With GW (G0W0@PBEsol), we obtain for hexagonal gallium(III) sulfide (under biaxial strain of -1% in the (0001) plane) a calculated band gap of 3.05 eV. In experiments on unstrained Ga2S3 (Cc), the band gap is 3.2 eV.
With HSE, we obtain for Ba4LuO10Y3 (space group Cm) (under biaxial strain of -2% in the (010) plane) a calculated band gap of 4.04 eV.
Calculations on GeNbPd (space group P-6m2) with HSE yield a calculated band gap of 0.00 eV.
Calculations on Au2Ga2Zn (space group P-3m1) with HSE yield a calculated band gap of 0.00 eV.